| Formula | Symmetry | Case | Theory | Remark | Result |
|---|---|---|---|---|---|
| Br₄Li₂Sr | C2/m | - | HSE | - | calculated energy band gap 5.8 eV |
| Zn2InPN4 | Pmn21 | - | r²SCAN | - | electronic contribution to the dielectric constant from r2SCAN 5.42 |
| Nb₇O₉Sr | P4/mmm | - | r²SCAN | - | phonon-limited resistivity at 300 K along the most conductive direction (r2SCAN, with any spin-orbit correction) 31.70 uOhm cm |
| Ru₂Tb₅Te₂ | Cmcm | - | r²SCAN | 4f moments left out | total magnetic moment per atom 0.0 Bohr magnetons per atom |
| Al₈CaMn₄(111) surface | I4/mmm | - | r²SCAN | - | surface energy per unit area 1.4 J/m2 |
| Cs₂Te₃ | Cmc2₁ | - | r2SCAN+rVV10 | - | hydrostatic charge constant (dh) 20.9 pC/N; lowest principal piezoelectric d coefficient (E ∥ polar axis) -4.6 pC/N; maximum shear piezoelectric coefficient 31.2 pC/N; max. thickness-shear k² 7.9 % |
| Mo₃NZn₃ | Fd-3m | - | r²SCAN | without scattering by electrons; metallic, and in good metals electrons carry most of the heat; the lattice part leaves out scattering by electrons, so may be too high | lattice thermal conductivity κa at 300 K from r2SCAN BTE calculations 8.92 W m⁻¹ K⁻¹; κL along b at 300 K (r2SCAN, phonon BTE) 8.92 W m⁻¹ K⁻¹; lattice thermal conductivity along the c axis at 300 K (BTE, r2SCAN) 8.92 W m⁻¹ K⁻¹; r2SCAN-BTE orientationally averaged lattice thermal conductivity at 300 K in the isotopically pure limit 10.74 W m⁻¹ K⁻¹; phonon thermal conductivity κph in the direction where it is highest, from the Boltzmann equation with r2SCAN at 300 K 8.92 W m⁻¹ K⁻¹ |
| NiPdSi₂ | Pmc2₁ | - | isotropic Eliashberg theory in r2SCAN | - | isotropic Migdal–Eliashberg critical temperature 0.0 K |
| GeMg₃N₄Sr | Cm | - | r²SCAN | - | calculated energy band gap 1.7 eV |
| Co₂InZr₂ | P4/mbm | - | revTPSS | - | crystallographic density Dx 8.36 g cm⁻³; DOS(EF) 0.89 per eV per atom |
| BaBi₂Mg₂ | P-3m1 | - | r2SCAN+rVV10 | - | total magnetic moment per atom 0.0 Bohr magnetons per atom |
| IInO₆Pb | P312 | gap: HSE06 | r2SCAN with the gap of HSE06, with independent particles | - | maximum principal long-wavelength index of refraction 2.02; single-oscillator energy E0 7.7 eV |